Calculated properties

According to r2SCAN, hexagonal ReTa<sub>2</sub>Hf<sub>4</sub>C<sub>3</sub>N<sub>2</sub> (space group P6<sub>3</sub>/mmc) has a volume per atom of 12.7 Å3/atom.

According to r2SCAN, orthorhombic TlCo<sub>2</sub>Lu (space group Pmma) has a volume per atom of 17.8 Å3/atom.

According to r2SCAN, hexagonal FeW<sub>2</sub>B<sub>6</sub> (space group P6<sub>3</sub>/mmc) has a maximum atomic magnetic moment μ<sub>max</sub> of 1.76 μ_B, a saturation magnetization of 0.00 T, an absolute value of the spin polarization at E<sub>F</sub> of 0.00 % and an energetic preference for ferromagnetism over the lowest-lying alternative ordering of -33.6 meV per magnetic atom.

According to r2SCAN, monoclinic VHfAlO<sub>6</sub> (space group P2<sub>1</sub>/c) has a calculated direct band gap of 1.71 eV.

At the r2SCAN level, PdSc2O4 (space group P21/c) shows a density ρ of 5.26 g cm⁻³, an energy relative to the most stable decomposition products of 60 meV/atom and an atomization energy per atom of 6.22 eV atom⁻¹.

According to r²SCAN+rVV10, orthorhombic AuSiNS (space group Pca2<sub>1</sub>) has a volume per atom of 15.4 Å3/atom.

According to r2SCAN, tetragonal MnZn<sub>3</sub>PrN<sub>4</sub> (space group I4/m) has a density ρ of 6.69 g cm⁻³, an energy relative to the most stable decomposition products of 50 meV/atom and an electronic density of states at the Fermi level N(E<sub>F</sub>) of 0.19 per eV per atom.

At the r²SCAN+rVV10 level, monoclinic ordered InTe<sub>0.5</sub>S<sub>2.5</sub> (space group P2<sub>1</sub>/c) shows a density ρ of 4.42 g cm⁻³, an energy relative to the most stable decomposition products of 29 meV/atom and an atomization energy per atom of 3.35 eV atom⁻¹.

At the r2SCAN level, orthorhombic Ti<sub>2</sub>Ba<sub>2</sub>Te<sub>5</sub> (space group P2<sub>1</sub>2<sub>1</sub>2<sub>1</sub>) shows a calculated VBM–CBM gap of 0.57 eV.

According to r²SCAN+U, orthorhombic Cu<sub>2</sub>O<sub>5</sub>S (space group Fddd) has a bulk modulus K of 118 GPa.

At the HSE06+D3 level, HfWO5 (space group P-1) shows a calculated direct band gap of 3.39 eV and a density ρ of 8.77 g cm⁻³.

According to r²SCAN+U+rVV10, monoclinic SnFeLaO<sub>5</sub> (space group Pc) has a net magnetization of 0.00 μ_B/atom.

At the r²SCAN+U level, monoclinic Cu<sub>3</sub>Lu<sub>5</sub>O<sub>12</sub> (010) (space group Pc) shows an E<sub>surf</sub> of 1.82 J/m2.

According to r2SCAN, cubic Be<sub>8</sub>Pd<sub>7</sub>Fe (space group Fd-3m) has a bulk modulus K of 177 GPa.

At the r2SCAN level, hexagonal ScLiP (space group P-62m) shows a calculated VBM–CBM gap of 0.00 eV.

According to r²SCAN+U, monoclinic Co<sub>2</sub>AgO<sub>4</sub> (space group P2/c) has a volume per atom of 12.0 Å3/atom.

According to AFQMC on cohesion (with the RPA's size correction), tetragonal Be<sub>4</sub>MgCaP<sub>4</sub> (space group I-4m2) has an atomisation energy per atom calculated with AFQMC of 3.81 eV atom⁻¹ and a fraction of the cohesive energy due to electron correlation of 37 %.

According to PBEsol+DMFT at 600 K with a fixed double counting, paramagnetic, tetragonal NiCaN (space group P4<sub>2</sub>/mmc) (double counting: fixed, bands: pbesol, kelvin: 600) has a charge gap of the paramagnetic DMFT solution of 0.0 eV, a DMFT mass enhancement of 1.73, a Sommerfeld coefficient γ per formula unit from DMFT of 5.9 mJ/(mol K²) and a maximum persistent local magnetic moment along one axis in the paramagnetic state (DMFT) of 0.24 μ_B.

According to optB86b-vdW, AsTeSe (space group P1) has a volume per atom of 28.6 Å3/atom.

At the r²SCAN+rVV10 level, triclinic SnCuOF<sub>7</sub> (space group P-1) shows a density ρ of 4.51 g cm⁻³, an energy relative to the most stable decomposition products of 20 meV/atom, an atomization energy per atom of 3.67 eV atom⁻¹ and an electronic density of states at the Fermi level N(E<sub>F</sub>) of 0.35 per eV per atom.

According to r2SCAN, CdIn2GeAs4 (space group I-42m) has a net magnetization of 0.00 μ_B/atom.

According to r²SCAN+U, cubic ScFe<sub>3</sub>O<sub>6</sub> (space group Ia-3) has a net magnetization of 0.00 μ_B/atom.

At the r²SCAN+rVV10 level, Hg2Cd3Se5 (space group P3m1) shows a net magnetization of 0.00 μ_B/atom.

According to r2SCAN, cubic AlFe<sub>4</sub>GeO<sub>8</sub> (110) (space group P2<sub>1</sub>3) (remark: may be polar) has an E<sub>surf</sub> of 1.39 J/m2.